the reaction HCO* → CO* + H* on Mo(111) / harmonic transition-state theory on optB88-vdW//rev-vdW-DF2 (remark: the same calculation in rev-vdW-DF2 missed its lab check on barriers) / 200 °C forward rate constant, log10(k/s⁻¹) 12.4 / 300 °C forward rate constant, log10(k/s⁻¹) 12.5 / 400 °C forward rate constant, log10(k/s⁻¹) 12.6 / log₁₀(k_−1/s⁻¹), reverse step, per site with θ = 1 for each reacting adsorbate, T = 300 °C 6.5
the reaction Rh(acac)(CO)2* + H* → Rh(CO)2* + Hacac* on Rh(111), Hacac: acetylacetone (enol), acac: acetylacetonate / harmonic transition-state theory on RPBE//rev-vdW-DF2 (remark: the saddle is only one stage's, and another may be higher; DFT didn't follow the whole path) / log10 of the forward rate constant in s⁻¹ at 200 °C, per site at unit coverages 0.0 / log10 of the forward rate constant in s⁻¹ at 300 °C, per site at unit coverages 2.4 / log10 of the forward rate constant in s⁻¹ at 400 °C, per site at unit coverages 4.0 / log₁₀(k_−1/s⁻¹), reverse step, per site with θ = 1 for each reacting adsorbate, T = 300 °C 8.4
the reaction Al(CH3)3* → Al(CH3)2* + CH3* on Al/Ni-terminated NiAl(110) / harmonic transition-state theory on r²SCAN+rVV10//rev-vdW-DF2 (remark: the same calculation in rev-vdW-DF2 missed its lab check on barriers) / 200 °C forward rate constant, log10(k/s⁻¹) 12.6 / 300 °C forward rate constant, log10(k/s⁻¹) 12.6 / 400 °C forward rate constant, log10(k/s⁻¹) 12.7 / log₁₀(k_−1/s⁻¹), reverse step, per site with θ = 1 for each reacting adsorbate, T = 300 °C 9.6 / log10 of the reactive sticking coefficient at 300 °C 0.0
Mo–F bond cleavage in adsorbed MoF, leaving Mo* and F*, on Mo3Si(110) with Si termination / harmonic transition-state theory on rev-vdW-DF2 (remark: this method missed its lab check on barriers; the saddle has no imaginary mode on a rigid slab; an earlier saddle may be higher) / 200 °C forward rate constant, log10(k/s⁻¹) 0.5 / 300 °C forward rate constant, log10(k/s⁻¹) 2.5 / 400 °C forward rate constant, log10(k/s⁻¹) 3.9 / log₁₀(k_−1/s⁻¹), reverse step, per site with θ = 1 for each reacting adsorbate, T = 300 °C 6.9
the reaction CH2NH* → CHNH* + H* on Si-terminated CoSi2(111) / harmonic transition-state theory on optB88-vdW//rev-vdW-DF2 (remark: the same calculation in rev-vdW-DF2 missed its lab check on barriers) / 200 °C forward rate constant, log10(k/s⁻¹) 3.7 / 300 °C forward rate constant, log10(k/s⁻¹) 5.4 / 400 °C forward rate constant, log10(k/s⁻¹) 6.6 / log₁₀(k_−1/s⁻¹), reverse step, per site with θ = 1 for each reacting adsorbate, T = 300 °C 6.1 / log10 of the reactive sticking coefficient at 300 °C -0.1
hydrogen-transfer step H2O2* + Me-amd* → OOH* + HMe-amd* over Cu(111), HMe-amd: N,N'-dimethylacetamidine, Me-amd: N,N'-dimethylacetamidinate / harmonic transition-state theory on optB88-vdW//rev-vdW-DF2 (remark: the same calculation in rev-vdW-DF2 missed its lab check on barriers; a lower minimum lies just before the saddle) / log10 of the forward rate constant in s⁻¹ at 200 °C, per site at unit coverages 12.1 / log10 of the forward rate constant in s⁻¹ at 300 °C, per site at unit coverages 11.8 / log10 of the forward rate constant in s⁻¹ at 400 °C, per site at unit coverages 11.6
fragmentation of the cyclic adsorbate CH(SiCl2)CHCHCHCH into Cp and SiCl2 adspecies on the nickel-terminated (100) facet of delta-Ni2Si in the b < a < c setting / harmonic transition-state theory on r²SCAN+rVV10//rev-vdW-DF2 (remark: the same calculation in rev-vdW-DF2 missed its lab check on barriers) / 200 °C forward rate constant, log10(k/s⁻¹) -0.6 / 300 °C forward rate constant, log10(k/s⁻¹) 2.1 / 400 °C forward rate constant, log10(k/s⁻¹) 3.9 / log₁₀(k_−1/s⁻¹), reverse step, per site with θ = 1 for each reacting adsorbate, T = 300 °C 2.5
*W(CH3) + *O → *W(CH2) + *OH on W(110) / harmonic transition-state theory on r²SCAN+rVV10//rev-vdW-DF2 (remark: the same calculation in rev-vdW-DF2 missed its lab check on barriers) / log10 of the forward rate constant in s⁻¹ at 200 °C, per site at unit coverages -3.2 / log10 of the forward rate constant in s⁻¹ at 300 °C, per site at unit coverages -0.7 / log10 of the forward rate constant in s⁻¹ at 400 °C, per site at unit coverages 1.1 / log₁₀(k_−1/s⁻¹), reverse step, per site with θ = 1 for each reacting adsorbate, T = 300 °C 8.2
reaction SiBr* + H* → HBr* + Si* on Si/Ti-terminated C54-TiSi2(131) (axes a < b < c) / harmonic transition-state theory on RPBE//rev-vdW-DF2 (remark: a lower minimum lies just before the saddle; the saddle is mainly another motion than the bond's breaking) / log10 of the forward rate constant in s⁻¹ at 200 °C, per site at unit coverages 7.4 / log10 of the forward rate constant in s⁻¹ at 300 °C, per site at unit coverages 8.6 / log10 of the forward rate constant in s⁻¹ at 400 °C, per site at unit coverages 9.5
surface dissociation step (CH3)3CNH2* + * → CH3C(CH2)(CH3)NH2* + H* on N/Ti-terminated TiN(100) / harmonic transition-state theory on rev-vdW-DF2 (remark: this method missed its lab check on barriers) / 200 °C forward rate constant, log10(k/s⁻¹) -1.2 / 300 °C forward rate constant, log10(k/s⁻¹) 1.1 / 400 °C forward rate constant, log10(k/s⁻¹) 2.7 / log₁₀(k_−1/s⁻¹), reverse step, per site with θ = 1 for each reacting adsorbate, T = 300 °C 8.3 / log10 of the reactive sticking coefficient at 300 °C -7.3
reaction Al(N(CH3)2)2(Cp)* → Al(N(CH3)2)2* + (Cp)* on Al-terminated Al3Ta(110) / harmonic transition-state theory on RPBE//rev-vdW-DF2 (remark: the barrier may be too low, as DFT didn't follow the whole path) / 200 °C forward rate constant, log10(k/s⁻¹) 2.9 / 300 °C forward rate constant, log10(k/s⁻¹) 4.7 / 400 °C forward rate constant, log10(k/s⁻¹) 6.0 / log₁₀(k_−1/s⁻¹), reverse step, per site with θ = 1 for each reacting adsorbate, T = 300 °C -0.4 / log10 of the reactive sticking coefficient at 300 °C -8.1
surface decomposition of NH2* to NH* + H* on the Si termination of tetragonal-phase WSi2(112) / harmonic transition-state theory on rev-vdW-DF2 (remark: this method missed its lab check on barriers; the surface itself rearranges) / 200 °C forward rate constant, log10(k/s⁻¹) -4.2 / 300 °C forward rate constant, log10(k/s⁻¹) -1.4 / 400 °C forward rate constant, log10(k/s⁻¹) 0.6 / log₁₀(k_−1/s⁻¹), reverse step, per site with θ = 1 for each reacting adsorbate, T = 300 °C -1.6
surface dissociation step AlH2(CH3)* + * → AlH(CH3)* + H* on Al/Co-terminated CoAl(110) / harmonic transition-state theory on optB88-vdW//rev-vdW-DF2 (remark: the same calculation in rev-vdW-DF2 missed its lab check on barriers) / 200 °C forward rate constant, log10(k/s⁻¹) 13.0 / 300 °C forward rate constant, log10(k/s⁻¹) 13.0 / 400 °C forward rate constant, log10(k/s⁻¹) 13.1 / log₁₀(k_−1/s⁻¹), reverse step, per site with θ = 1 for each reacting adsorbate, T = 300 °C 11.9 / log10 of the reactive sticking coefficient at 300 °C 0.0
dissociation of Ta((CH3)3CN)(NH2)* into Ta(NH2)* and (CH3)3CN* on N-terminated ε-TaN(10-11) / harmonic transition-state theory on optB88-vdW//rev-vdW-DF2 (remark: the same calculation in rev-vdW-DF2 missed its lab check on barriers) / 200 °C forward rate constant, log10(k/s⁻¹) 0.8 / 300 °C forward rate constant, log10(k/s⁻¹) 3.0 / 400 °C forward rate constant, log10(k/s⁻¹) 4.6 / log₁₀(k_−1/s⁻¹), reverse step, per site with θ = 1 for each reacting adsorbate, T = 300 °C 5.5
cyclo[CCHCHCHCH]* to CHCHCHCCH* over Al-terminated RuAl(100) / harmonic transition-state theory on optB88-vdW//rev-vdW-DF2 (remark: the same calculation in rev-vdW-DF2 missed its lab check on barriers) / 200 °C forward rate constant, log10(k/s⁻¹) -5.2 / 300 °C forward rate constant, log10(k/s⁻¹) -2.0 / 400 °C forward rate constant, log10(k/s⁻¹) 0.3 / log10 kb(300 °C) in s⁻¹, backward reaction 4.4
the reaction SiHOC(CH3)(CHC(CH3)(O))* → acac* + SiH* on Co(0001), acac: acetylacetonate / harmonic transition-state theory on optB88-vdW//rev-vdW-DF2 (remark: the same calculation in rev-vdW-DF2 missed its lab check on barriers) / 200 °C forward rate constant, log10(k/s⁻¹) 5.6 / 300 °C forward rate constant, log10(k/s⁻¹) 6.8 / 400 °C forward rate constant, log10(k/s⁻¹) 7.7 / log₁₀(k_−1/s⁻¹), reverse step, per site with θ = 1 for each reacting adsorbate, T = 300 °C 8.5